DFT results

crystal & space group & method & result \\
\hline
C₆H₇ClN₄O₂ & C2/c, #15 & r2SCAN+rVV10 & EFG Vzz (Cl) 36.2 ×10²¹ V/m²; η of the EFG at Cl 0.32; magnitude of CQ(Cl) 71.5 MHz; highest NQR transition frequency for Cl 36.4 MHz \\
C₁₄H₃₂N₂O₈P₂ & P1̄, #2 & hybrid DFT (HSE06) & theoretical minimum direct band gap 5.76 eV; theoretical Eg (with SOC) 5.67 eV \\
Lu(OH)Se & P21/m & DFT (r2SCAN) & hull distance 0.0 meV atom⁻¹; E_coh per atom 5.13 eV per atom; ρ 7.10 g/cc \\
ZrInS₂ & P3m1, #156 & r2SCAN+rVV10 & magnitude of CQ(Zr) 11.1 MHz; highest NQR transition frequency for Zr 3.34 MHz \\
FeTi₂O₁₀P₂ & P2₁/c, #14 & r2SCAN+U & onset of opposite-spin states below the top of the valence band 1.10 eV; energy of the other spin channel's band edge above the conduction band minimum 0.01 eV \\
Zr4Cr2Ge5 & Ibam & DFT (r2SCAN) & ⟨q_Bader⟩(Zr) 1.36 e; ⟨q_Bader⟩(Cr) 0.57 e; ⟨q_Bader⟩(Ge) -1.31 e \\
Ca2Pd2Hg & Immm & DFT (r2SCAN) & theoretical bandgap energy 0.00 eV \\
Al₆Ba₂O₁₁ & Pnnm, #58 & DFT (r2SCAN) & formation enthalpy -3.33 eV per atom \\
GaAuNi₄ & C2/m, #12 & DFT (r2SCAN) & ⟨q_Bader⟩(Ni) 0.03 e; ⟨q_Bader⟩(Au) -0.63 e; ⟨q_Bader⟩(Ga) 0.52 e \\
Fe₂KBr₈ & C2/m, #12 & r2SCAN+U+rVV10 & ⟨q_Bader⟩(K) 0.86 e; ⟨q_Bader⟩(Fe) 1.39 e; ⟨q_Bader⟩(Br) -0.46 e \\
Ba₂CdH₆P₄O₁₆ & P2₁/c, #14 & r2SCAN+SOC & valence-band spin splitting 0.00 meV; linear spin-splitting coefficient for holes 0.00 eV Å; spin-splitting energy ΔE (CB) 0.00 meV; spin-splitting strength α in the conduction band 0.00 eV Å \\
Ga₂Cr₃V₃ & R32, #155 & DFT (r2SCAN) & ⟨q_Bader⟩(V) 0.55 e; ⟨q_Bader⟩(Cr) 0.09 e; ⟨q_Bader⟩(Ga) -0.97 e \\